Simulation summary

Q: What does MACE-MPA-0+D3(BJ) (machine-learned potential) give for LuScS2Br2 [Pmm2]?
A: The bulk modulus K is 25 GPa.

Q: What does OFR2 give for Pt2Se3Te [P3m1]?
A: The electronic density of states near the Fermi level (within about 0.4 eV) is 0.306 states/eV per atom.

Q: What does r²SCAN give for neutral He in an interstitial position in CsMg2Zn2As3 [Pmmm] (32 atoms per supercell)?
A: The largest atomic shift in the host crystal is 0.091 Å.

Task: estimate the GGA-PBEsol result for BaZn2Bi2 [P-3m1].
Answer: V/N 30 Å^3/atom

Task: estimate the r²SCAN result for Fe4Pt4Ni(100) [I4/mmm] (d_slab = 4.0 Å).
Answer: electronic density of states near the Fermi level (within about 0.2 eV) 0.757 states/eV per atom and maximum spin magnetic moment on a single atom 3.244 μ_B

Q: What does r²SCAN give for a F dopant on a N site in delta′-niobium(III) nitride (1/18 substitution)?
A: The substitution energy E_sub is 1.7 eV.

Task: estimate the r²SCAN result for Cs2PdSb2 [Cmcm].
Answer: E_form -0.6 eV atom⁻¹

Task: estimate the r²SCAN result for Zr4PdPt3Ge4 [Pm].
Answer: V/N 17 Å^3/atom